Computed values

We ran LAK on r2SCAN geometries on an O atom (bonded to 2 Ga and 1 Zn; 2.84 Å from the defect) at an O vacancy holding one H (charge -1; as H on metal; the missing O was bonded to 1 In, 1 Ga and 2 Zn; nearest metals Ga at 1.7 Å, Zn at 1.9 Å, In at 2.4 Å, Zn at 2.5 Å and Ga at 3.5 Å) in non-crystalline InGaZnO<sub>4</sub> formed by cooling at 3 kelvin per picosecond (remark: such values missed their lab check; a learned potential made the glass; it may ionize in a larger cell; metals trap two of the electrons, and in HSE06 such forms are almost never as stable as charge +1) and found that its C_Q(¹⁷O) is 4.32 MHz.